Compound; Symmetry; Case; Functional; Volume [Å³ per atom]
InxGa1−xAs (x = 0.378); No. 216; substitutionally disordered alloy; r2SCAN+rVV10; 24.5
VxAl1−xB2 (x = 0.75); No. 191; substitutionally disordered alloy; r2SCAN meta-GGA; 7.9